Computed values

Q: What does transition-state theory with Eckart tunneling on PW6B95-D3(BJ)//ωB97X-D3(BJ) give for the protonolysis reaction SiH2ClNH2(g) + NH3(g) → SiH2(NH2)2(g) + HCl(g) (remark: the same calculation in ωB97M-V missed its lab check on rates)?
A: The log10(k∞/cm³ molecule⁻¹ s⁻¹) at 100 °C is -19.4, the log10(k∞/cm³ molecule⁻¹ s⁻¹) at 200 °C is -18.1, the log10(k∞/cm³ molecule⁻¹ s⁻¹) at 300 °C is -17.3 and the log10(k∞/cm³ molecule⁻¹ s⁻¹) at 400 °C is -16.7.

Q: What does r2SCAN+rVV10 give for a w-AlN(0001) capacitor (Pt(111) electrodes, shorted, V = 0) (8 cation planes thick, fcc Pt strained to fit the film, single domain, with 1/3 O added for each outermost cation at its top interface, polarized toward the top interface, at the interface that the polarization points toward) (remark: not checked against measurements; an electrode reconstructed; an interface reacted)?
A: The z(outermost O) − z(outermost cations) in the film (z pointing outward) is -0.82 Å.

Task: estimate the harmonic transition-state theory on r2SCAN+rVV10//rev-vdW-DF2 result for *CH3OH → *CH2OH + *H over Ir(100) (remark: the same calculation in rev-vdW-DF2 missed its lab check on barriers).
Answer: decadic logarithm of the forward rate coefficient in s⁻¹ at 200 °C 8.2, decadic logarithm of the forward rate coefficient in s⁻¹ at 300 °C 8.8, decadic logarithm of the forward rate coefficient in s⁻¹ at 400 °C 9.3, 300 °C reverse rate constant per site at unit coverages, log10(k/s⁻¹) 3.4 and log10 of the reactive sticking coefficient at 300 °C -0.2

Q: What does PBEsol give for wurtzite AlN alloyed with Y at 8.33% of the cation sites (ε = -2% (biaxial), (0001) film, Al44Y4N48 SQS supercell, collective wurtzite-to-wurtzite inversion via the layered-hexagonal geometry) (remark: not checked against measurements)?
A: The energy barrier for polarization reversal is 524.8 meV per formula unit and the energy of the polarization-reversed state with respect to the starting state, for a fixed dopant arrangement is 0.6 meV per formula unit.

Task: estimate the B3LYP-D4/C-PCM result for the second transition state in the aqueous cleavage of the Ge-Si bond of Ge(SiH3)3-SiH3 (a cluster model of SiGe) by F⁻ with NH4⁺ (3 further explicit waters, etchant at 1 mol/L, its parts already together, direct path with no adduct; at this point: H transfer).
Answer: r(Ge–Si_leaving) 4.433 Å and magnitude of the unstable-mode frequency 1196 cm^-1

Q: What does r²SCAN give for Zn on In's site next to a vacancy of In in bixbyite In2O3 (space group Ia-3) (on the In site with 6 O neighbours at a mean 2.18 Å and the In site with 6 O neighbours at a mean 2.19 Å, net spin 2 μB at charge 0 and 1 μB at charge -1) (remark: such energies were too low in their lab check)?
A: The E_abs for electron photoemission to the conduction band from q = -1 (vertical) is 1.44 eV.

Q: What does ωB97M-V//r2SCAN+rVV10 give for the reaction In(NMe3)* + 3 F* → In vacancy + InF3(NMe3)(g) at a top In atom (originally bonded to 6 F) on InF3(01-12) (1.17 nm² slab cell) (remark: not checked against measurements; a state may be metastable)?
A: The ΔE_des of the etch product is 4.32 eV.

Q: What does rev-vdW-DF2 give for an ordered monolayer of the carboxylic acid C13H26O2 (R-COOH → RCOO* + ½ H2, R = dodecyl) on bare Ni(111) (5.5 molecules per nm², 2 per cell) (remark: not checked against measurements; uncertain by about 0.2 μB)?
A: The change in spin moment of the ferromagnetic slab upon adsorption is 0.2 μB per molecule.

Task: estimate the harmonic transition-state theory on RPBE//rev-vdW-DF2 result for the decomposition of surface-bound CH3CH2I to surface-bound CH3CHI and H on Mo(110) with 5.3 coadsorbed I atoms per nm² (slab cell with a surface area of 1.12 nm²) (remark: the barrier may be too high, as the path starts above the reactants' lowest state; the layer rearranges into a higher form than its reference, and a lower one may exist).
Answer: log10 of the unblocked reaction probability per gas-surface encounter at 300 °C (no blocking by the layer) -21.1

Task: estimate the HSE06 result for Zr at the Sc position (ZrSc) in C-type Sc2O3 (6-fold O-coordinated Sc site, mean distance 2.12 Å, total magnetic moment 0 μB for q = +1 and 1 μB for q = 0) (remark: one charge is never the lowest (negative U); from an extrapolated curve; such values missed their lab check).
Answer: E_rel (q = 0, from the q = +1 geometry) 1.20 eV and Huang–Rhys S of the final charge state 0 after a vertical transition at the geometry of charge state +1 27

Task: estimate the RPBE//r2SCAN+rVV10 result for the etch step CH3F(g) → CH3 (on 1 O) + F (on 1 Al), with the surface's O-Al and O-Al formed, and O-Al parted (CH3F breaking its C-F bond) on bare a-Al2O3 (A_cell = 1.11 nm²) (remark: not checked against measurements; one patch of a glass that a learned potential made).
Answer: binding energy of the reactant to the surface (negative if bound) -0.38 eV and reaction energy ΔEr (product relative to isolated reactants) -1.41 eV

Task: estimate the HSE06 on r2SCAN geometries result for a Zn atom (neighbours O at 1.99, 1.99, 2.01 and 2.08 Å; nearest metal Ga at 2.80 Å; 2.92 Å from the defect) at interstitial H (charge +1; as a hydroxyl; nearest metals Ga at 2.5 Å, Ga at 2.5 Å, Zn at 2.9 Å, In at 3.0 Å and In at 4.0 Å) in a-In–Ga–Zn–O with cation ratio In:Ga:Zn = 1:2:1 (remark: such values missed their lab check; a learned potential made the glass; includes a lasting rearrangement of the glass; the sign means little, as η is near 1).
Answer: nuclear quadrupole coupling constant C_Q of ⁶⁷Zn -20.1 MHz and η (EFG) 0.91

Q: What does r²SCAN give for a vacancy of Hf next to a vacancy of O in monoclinic HfO2 (space group P21/c) (on the O site with 3 Hf neighbours at a mean 2.08 Å, net spin 0 μB at charge 0 and 1 μB at charge -1, in a metastable form at charge 0) (remark: one charge is never the lowest (negative U); one vibration describes it poorly; from an extrapolated curve; such values missed their lab check)?
A: The Huang–Rhys S of the final charge state 0 after a vertical transition at the geometry of charge state -1 is 65 and the Huang–Rhys S of the final charge state -1 after a vertical transition at the geometry of charge state 0 is 130.

Q: What does LC-ωPBE-D3(BJ)/SMD//B3LYP-D4 give for the wet-etch step in which aqueous OH⁻ cleaves Si(OH)3-F at the Si-F bond (1 additional explicit water molecule(s), etchant 1 mol/L, associative pathway) (remark: this method missed its lab check; the change with temperature is unreliable; with so few waters the barrier may be far off)?
A: The log10 of the Eyring rate constant per bond (s⁻¹) at 80 °C and 1 M etchant is 5.7.

Q: What does rev-vdW-DF2 give for double-layer WSSe with AbA BcB stacking order and S-terminated outer surfaces (planes S, W, Se, Se, W, S) (compressed along the stacking direction at 1 GPa, stacking written bottom first, anions in caps) (remark: not checked against measurements)?
A: The valence band maximum with respect to the top-surface vacuum level is -5.864 eV and the conduction band edge Ec relative to the vacuum level on the upper side is -4.484 eV.

Task: estimate the r2SCAN+rVV10 result for the reaction In-O + HF → In-F + H-O of one molecule with one In-O bond in amorphous InGaZnO4 network (one representative scissile bond (2.13 Å), attacked In centre bound to 6 O, leaving-group O bound to 1 Ga and 2 In at 98° and 136° to the scissile bond) (remark: this method missed its lab check on reaction energies; a learned potential made the glass; other bonds change too; the search is unsure in glasses with a metal; the molecule falls apart with no barrier; the attacked bond doesn't fully break).
Answer: reaction free energy ΔG (T = 25 °C, p = 1 bar for each gas) -0.21 eV, reaction free energy ΔG (T = 400 °C, p = 1 bar for each gas) 0.38 eV and reaction free energy ΔG (T = 900 °C, p = 1 bar for each gas) 1.13 eV

Task: estimate the r2SCAN with half a core hole result for an O atom (neighbours Ga at 1.98 Å (which has 4 O), In at 2.05 Å (4 O), In at 2.06 Å (5 O), Zn at 2.11 Å (4 O); 1.87 Å from the defect) at an O vacancy (charge +2; the missing O was bonded to 3 In and 1 Zn; nearest metals Zn at 2.1 Å, In at 2.3 Å, In at 2.4 Å, In at 2.6 Å and Ga at 3.8 Å) in a-In–Ga–Zn–O with cation ratio In:Ga:Zn = 3:1:1 (smeared by 1 eV, energy axis anchored to the peak position measured for ZnO) (remark: not checked against measurements; a learned potential made the glass).
Answer: cross section at the 1st of 2 maxima in the O K-edge NEXAFS spectrum 1.10 Mb and O K-edge XAS intensity at the top of peak 2 of 2 (as a cross section) 1.11 Mb

Task: estimate the HSE06 result for a Hf atom (bonded to 6 O at 1.93 to 2.32 Å; 5.0 Å into the amorphous HfO2 from the SiO2/HfO2 interface nearest the channel's upper face) in a stack of HfO2/nitrided SiO2 on Si(001) (remark: one small model of the interface).
Answer: hafnium partial atomic charge (IAO scheme, ground state) 1.55 e

Task: estimate the harmonic transition-state theory on RPBE//rev-vdW-DF2 result for the reaction SiH2I2* → SiHI2* + H* on Ni/Si-terminated NiSi(111) precovered with 2.6 PF3 per nm² (1.16 nm² cell) (remark: it may split as it lands; the barrier may be too high, as the path starts above the reactants' lowest state; the layer rearranges into a higher form than its reference, and a lower one may exist; the reactant is unbound in this method, so this means little).
Answer: decadic logarithm of the forward rate coefficient in s⁻¹ at 200 °C 0.8, decadic logarithm of the forward rate coefficient in s⁻¹ at 300 °C 2.8 and decadic logarithm of the forward rate coefficient in s⁻¹ at 400 °C 4.2

Q: What does r2SCAN+rVV10 give for the reaction CH3* → CH2* + H* (decomposition of an adsorbed fragment; the group's H moves to a surface Si atom that is bonded to its site, and its C atom bonds to a surface Si atom that is bonded to its site) at neighbouring atoms of two dimers in one row (Si-CH3 and Si-H) on otherwise bare Si(001)-2×1 (A_cell = 2.36 nm²) (remark: a state with two lone dangling bonds may have a lower, spin-polarized form)?
A: The zero-point correction to the reaction energy is -0.07 eV.

Task: estimate the ωB97X-D3(BJ) result for the reactant complex of the gas-phase ligand exchange SnHCl + BH3 → SnH2 + BH2Cl (singlet).
Answer: length of the Sn–Cl bond that is cleaved in the reaction 2.36 Å, Mayer bond order (MBO) of the Sn–Cl bond cleaved during the reaction 0.99, length of the B–H bond that is cleaved in the reaction 1.28 Å, Mayer bond order (MBO) of the B–H bond cleaved during the reaction 0.63, r(Sn–H) for the bond made in the reaction 2.03 Å and MBO of the Sn–H bond that forms in the reaction 0.32

Task: estimate the r²SCAN result for an In atom (bonded to 5 O; 3.31 Å from the defect) at an O vacancy (charge 0; the missing O was bonded to 2 In and 1 Ga; nearest metals In at 1.6 Å, Ga at 1.7 Å, In at 2.6 Å, In at 3.3 Å and In at 3.6 Å) in amorphous In-Ga oxide (In:Ga = 2:1) (remark: not checked against measurements; a learned potential made the glass; with the core hole its sign may differ).
Answer: initial-state chemical shift of the In 1s binding energy from its mean in the defect-free film 0.00 eV and initial-state In 1s core-level binding energy shift relative to the same atom in the defect-free structure 0.09 eV

Q: What does ωB97M-V/C-PCM//B3LYP-D4 give for HF2⁻-mediated Ti–O bond scission in the TiO2 model cluster Ti(OH)3-OTi(OH)3 in water (microsolvated by 6 extra waters, 1 mol/L etchant, metal binds the entering ligand first) (remark: this method missed its lab check; the change with temperature is unreliable; a lower path may exist; the metal has fewer neighbors than in many solids, so may react far more easily than its film; the metal may hold too few waters; ωB97M-V's barriers on metals are below measured ones; forms with a further bridge, which can be much lower, were left out)?
A: The log10 of the Eyring rate constant per bond (s⁻¹) at 80 °C and 1 M etchant is 6.7.

Task: estimate the HISS result for amorphous indium aluminum oxide (In:Al = 2:1 in atomic ratio) with interstitial hydrogen (remark: a learned potential made the glass; leaves out levels buried in the valence band).
Answer: standard deviation over sites of the occupied Kohn-Sham level of H, charge -1 0.23 eV

Q: What does DD-PBE0 give for the Cl dopant at the O site of amorphous In-Ga-O with cation ratio In:Ga = 3:1 (for EF at the conduction band minimum and ½Cl2 and ½O2 reservoirs, at the oxygen site formerly bound to gallium at 1.89 and 1.98 Å and indium at 2.15 and 2.45 Å) (remark: a learned potential made the glass; not checked against measurements; one site in one model; includes a lasting rearrangement of the glass)?
A: The defect formation energy, q = +1 is 2.17 eV.

Q: What does r²SCAN give for a dangling-bond center As2O≡In• near the interface between Al2O3 and an In-terminated InAs(001) substrate (0.7 Å into the InAs from interface 2, the lower cation-terminated (001) face of InAs against Al2O3, total charge 0, reaction: In-H → bare In + H in a nearby bond) (remark: one path at one site in one model; the bonds that change differ from those named; may include a change elsewhere in the stack; only H's modes are counted, with one too many at the saddle; not checked against measurements)?
A: The ZPE correction to the forward barrier (H) is -0.023 eV, the zero-point correction to the forward migration or reaction barrier for ²H is -0.016 eV, the zero-point correction to the reverse barrier with hydrogen is -0.033 eV, the ΔE_ZPE,rev (D) is -0.023 eV, the zero-point energy contribution to ΔE of reaction, with hydrogen is 0.010 eV and the ΔZPE of reaction for D is 0.007 eV.

Task: estimate the optB88-vdW//rev-vdW-DF2 result for SiHCl3* → SiHCl2* + Cl* on Co/Si-terminated CoSi(100) with 1.9 EtCp/nm² preadsorbed (slab cell with a surface area of 1.56 nm²) (remark: the same calculation in rev-vdW-DF2 missed its lab check on clean surfaces' barriers; DFT didn't follow the whole path).
Answer: activation barrier for the back reaction starting from separately adsorbed products 1.35 eV

Task: estimate the r²SCAN result for an O atom (bonded to 1 In and 2 Ga; 2.70 Å from the defect) at an O vacancy holding one H (charge +1; as H on metal; the missing O was bonded to 1 In and 2 Ga; nearest metals Ga at 1.7 Å, Ga at 1.8 Å, In at 2.6 Å, Ga at 3.3 Å and In at 3.7 Å) in amorphous indium-gallium oxide (1:5 In:Ga) (remark: such values missed their lab check; a learned potential made the glass).
Answer: ¹⁷O QCC (C_Q) 4.18 MHz and η (EFG) 0.38

Task: estimate the r2SCAN molecular dynamics result for the O recoil in Si2N2O (sinoite (c < b < a), bonded to 2 Si, 200-atom model, 0 K, kick ~3° from [001], 79° from aiming at a bonded neighbour, trajectory line 0.2 Å from the O atom 4.8 Å ahead, 17.2 eV knock-on, one trajectory) (remark: may be off, as a trajectory didn't conserve energy well).
Answer: kinetic energy of the primary knock-on atom at 28 fs 3.01 eV, kinetic energy of the primary knock-on atom at 41.03 fs 2.42 eV, kinetic energy of the primary knock-on atom at 63.31 fs 0.05 eV, kinetic energy of the primary knock-on atom at 93.11 fs 0.08 eV, kinetic energy of the primary knock-on atom at 140.43 fs 0.18 eV and kinetic energy of the primary knock-on atom at 210.65 fs 0.35 eV

Task: estimate the RPBE result for Nb diffusion along the (10-12)[1-210] symmetric tilt grain boundary in hcp Ru (remark: the same calculation in r2SCAN missed its lab check).
Answer: Em(Nb_Ru–V_Ru) along [1-210] 2.22 eV and Em(Nb_Ru–V_Ru) along [10-1-1] 2.79 eV

Q: What does r²SCAN give for W diffusion by exchange with a vacancy in AlRh (space group No. 221) (substitutional on the Rh site, paired with a Rh vacancy, chemical potentials limited by the elemental phases or spontaneous vacancy formation, competing compounds neglected) (remark: this method missed its lab check; diffusion in real samples may be far faster)?
A: The activation energy for diffusion including vacancy formation in the rhodium-rich limit is 5.57 eV and the activation energy for diffusion including vacancy formation in the aluminum-rich limit is 3.79 eV.

Q: What does r2SCAN on HSE06 geometries give for Bi at the Si position (BiSi) in β-Si3N4 (charge -2, spin 1/2, about Cs symmetry, nucleus: Si with 4 N at 1.67 to 1.77 Å, 2.92 Å from the atom with the most spin, mean of 2 alike) (remark: the isotropic part lacks core polarization)?
A: The isotropic hyperfine constant a(²⁹Si) is -11.5 MHz and the b(²⁹Si) (A∥ = a + 2b) is -0.71 MHz.